compound	case	functional	remark	result
the CsCl-type RhAl(110) / CsCl-type IrAl(110) junction	listed from the bottom up, strained by up to 0.3%, close-packed rows parallel	LAK + Landauer transport	the same calculation in r2SCAN missed its lab check on sharp joins of pure metals; an idealized interface	ASR (area-specific resistance) 2.45 fΩ m²; average electron backscattering probability at the interface for incidence from the lower RhAl 53.1 %; average electron reflection probability on incidence from the upper IrAl 36.6 %; G/A (Landauer) 0.1832 ×10¹⁵ S/m²
asymmetric 26.5° grain boundary (7 -12 4)/(-13 -6 2) (Σ19) in L12 Al3Sc	-	r2SCAN + Landauer transport	this method missed its lab check on pure metals' clean boundaries; a lower structure may exist; may depend on the cell's size	ASR (area-specific resistance) 1.79 fΩ m²; mean electron reflection probability for incidence from the (7 -12 4) grain 50.2 %; mean electron reflection probability for incidence from the (-13 -6 2) grain 51.0 %; G/A (Landauer) 0.2822 ×10¹⁵ S/m²